crystal  space group  theory  theoretical band gap [eV]
C1 Li4 O4  Cm  DFT-HSE06  6.19
Co3Fe(PO4)4  Pm  DFT-HSE06  2.83
Br6 Cd1 Rb1 Tl1  P312  DFT-HSE06  2.66
Ca1 Mn4 O13 Sr6  P2_1  DFT-HSE06  3.63
Al1 Co1 Ga1 S4  P4_122  DFT-HSE06  2.27
Cd(OH)Cl  P63mc  DFT-HSE06  4.06
Ca1 S4 Sn2 Sr1  P2/m  DFT-HSE06  1.76
As1 Ge3 La2 Pd4  P-4m2  DFT-r2SCAN  0.00
Ir2 Si2 Y3  Cmcm  DFT-r2SCAN  0.00
Na4 O12 Ti5  C2/m  DFT-HSE06  4.57
LaRh2Ga2  I4/mmm  DFT-r2SCAN  0.00
C15H13Cl2NOS  P-1  DFT-HSE06  2.35
Ag2 Bi1 Cs1 S3  P2_1/c  r²SCAN+rVV10  1.33
C9H24Al2N2  P2/c  DFT-HSE06  6.28
Ag2 Pd1 Y1  I4/mmm  DFT-r2SCAN  0.00
B15 Li1  Imma  DFT-HSE06  0.19
F2 Sn1 V1  C2/m  r²SCAN+U+rVV10  0.00
Ba1 P1 Pd1  P2_1/c  r²SCAN+rVV10  0.20
Rb2NbF6  P-3m1  GW (G0W0 from r²SCAN)  4.35
O1 Rb1 Se2 Ti2  P4/mmm  DFT-r2SCAN  0.00
Au1 Ge1 S3 Sc1  Cmcm  DFT-r2SCAN  0.76
C10H6Cl6N2Zn  P-4b2  DFT-HSE06  4.34
Al5 Hf1 Sc4  P4/mmm  DFT-r2SCAN  0.00
Mg1 Se2 Sn1  R-3m  DFT-HSE06  0.77